Sr2TeSeV4O16 [C2/m], at p = 3 GPa by r²SCAN → longest distance from O to its first shell of neighbours 1.754 Å, change in volume -6.576 %
Sc2PbSb [Cmcm] by OFR2 → density of states within about 0.2 eV of the Fermi level 0.402 states/eV per atom
TaW2Ti4Nb2 [C2/m] by HSE06 (remark: doubtful: it includes the strain energy of another functional's geometry) → formation energy 0.0 eV/atom
HgMg4Se2Te3 [R3m] by HSE06 → volume 31 Å³/atom
KCdCO3Cl [P-6m2] by r²SCAN → density 3.571 g/cm³, mean distance to the nearest neighbour 1.887 Å, lattice constant a 5.106 Å, lattice constant c 5.087 Å, mean distance from the Cl site to its 2 nearest neighbours 2.543 Å
La2GeBr2 [P-3m1], in the unit cell of La2SiBr2 by r2SCAN+D3(BJ) → shear modulus (Hill average) 15.12 GPa, Young's modulus (Hill average) 38.14 GPa, elastic constant C11 69.67 GPa, elastic constant C12 22.72 GPa, elastic constant C13 14.87 GPa
Sc3Mn2Pd [P4/mmm], in the unit cell of Ti3Mn2Pd by PBEsol → density of states within about 0.2 eV of the Fermi level 0.932 states/eV per atom, spin polarisation near the Fermi level -70.08 %, largest spin moment on one atom 1.285 μB
Zr4TlCdC2 [P-6m2] by PET-MAD-S 1.6 (machine-learned potential) (remark: without LO-TO splitting) → highest zone-center phonon frequency 535 cm-1